DFT results

* Al2B3O6N (R3m): r²SCAN E_f -2.53 eV/atom
* LiTi2Cl6 (P-1): r2SCAN+U+rVV10 E_f -1.92 eV/atom
* KCuCr2O8 (C2/m): r2SCAN+U E_f -1.55 eV/atom
* Sr2CrReO6 (Fm-3m): r²SCAN E_f -2.61 eV/atom
* Sc2Ti2B5C (R-3m): r²SCAN E_f -0.93 eV/atom
* CsRuCl6 (R-3m): r2SCAN+rVV10 E_f -1.18 eV/atom
* KBaCuMn2S4 (Cmme): r²SCAN E_f -1.32 eV/atom
* TlLuBi2O4I2 (P4/mmm): r2SCAN+rVV10 E_f -1.83 eV/atom
* BaRh2P2 (I4/mmm): GGA-PBE E_f -0.99 eV/atom
* FeCrVO7 (C2/m): r2SCAN+U E_f -1.86 eV/atom
* GdNb5Os4 (P4/m): r²SCAN E_f -0.20 eV/atom
* VCrBeB2 (P42/mnm), non-spin-polarized: r²SCAN E_f -0.43 eV/atom
* Cr2O5 (I213): r2SCAN+U E_f -1.58 eV/atom
* NaBeSb (P63/mmc): HSE E_f -0.27 eV/atom
* TiHCl2 (C2/c): r2SCAN+U+rVV10 E_f -1.25 eV/atom
* YInO2 (P63mc), non-spin-polarized: GGA-PBE E_f -2.32 eV/atom